First-principles data

When wurtzite MgSe (biaxially strained by -4.5% in the (10-10) plane, cell otherwise fixed) is calculated with r2SCAN (remark: without LO-TO splitting), the ω_max(Γ) is 327 cm^-1.

We ran PBEsol on L21 MnPd2In (biaxial ε∥ = +1.5%, (001) plane) and found that its total magnetic moment per atom is 1.05 μB per atom.

We ran PBEsol on Ba2Cu3O5 (space group Cmmm, no. 65) and found that its average volume per atom is 14.6 Å^3/atom.

We ran r²SCAN+D3(BJ) on ordered Na0.5Li0.5InTe2 (space group I-4, no. 82) and found that its enthalpy of formation is -0.73 eV/atom.

We ran r2SCAN on Ni2Ge (space group P6_3/mmc, no. 194) (biaxial ε∥ = -0.5%, (11-20) plane) and found that its unit cell dimension c is 5.006 Å, its ρ is 9.187 g/cc, its average nearest-neighbor distance is 2.363 Å, its minimum distance from Ge to its nearest neighbors is 2.293 Å, its longest Ge–neighbour distance in the first coordination sphere is 2.628 Å and its strain component in the direction normal to (11-20) is 0.534 %. Experimentally, unstrained Ni2Ge (B8_1, P63/mmc) has a = 3.934, c = 5.056 Å.

When Cu2GeS3 (space group Imm2, no. 44) is calculated with PET-OMat-S (machine-learned potential), the average volume per atom is 18.8 Å^3/atom.

When ordered Cs1.5K0.5S (space group P-4m2, no. 115) is calculated with HSE06, the calculated band gap is 2.78 eV.

We ran HSE06 on HfTiWC2 (space group R3m, no. 160) and found that its calculated band gap is 0.00 eV.

When AgGaSO5 (space group C2/c, no. 15) is calculated with r2SCAN, the average volume per atom is 11.7 Å^3/atom.

When Pt2Ag (space group P-3m1) is calculated with r2SCAN, the basal-plane ρλ is 5.412 10⁻¹⁶ Ω m² and the (ρλ)_c is 10.21 10⁻¹⁶ Ω m².

When CMo2 (space group P-3m1, no. 164) is calculated with r2SCAN, the softest optical mode frequency at q = 0 (negative if unstable) is 187.2 cm^-1.

We ran PBEsol on Rb2RuO2Cl4 (space group I4/mmm, no. 139) (remark: without LO-TO splitting) and found that its ω_max(Γ) is 896 cm^-1.